When Mn2SnMoO7 (Cm) (-2% biaxial strain in the (001) plane) is calculated with LDA (remark: doubtful: the gap is so narrow that the bands may be inverted), the CBM effective mass is 1.57 m_e.

When GeSi2O6 (C222) (+2% uniaxial strain along [001], other dimensions held) is calculated with PBE, the E_strain is 2.826 meV/atom and the axial stress under uniaxial loading (tensile positive) is 3.230 GPa.

When GeF2 (Pnma) is calculated with vdW-DF (remark: doubtful), the orientationally averaged effective hole mass (harmonic average) is 7.135 m_e.

When K2ScCuI6 (Fm-3m) is calculated with PET-OMat-S (machine-learned potential) (remark: without LO-TO splitting), the highest phonon wavenumber at q = 0 (without LO–TO splitting) is 181 cm^-1.